DFT results

[MACE-MPA-0 (machine-learned potential)] MgPb₂SnSe₂S₂ [P2/m] (remark: doubtful: the cell and its end members may not have kept one structure): formation energy referenced to the P2/m phases of MgPb₂SnS₄ and MgPb₂SnSe₄ = 13.68 meV/atom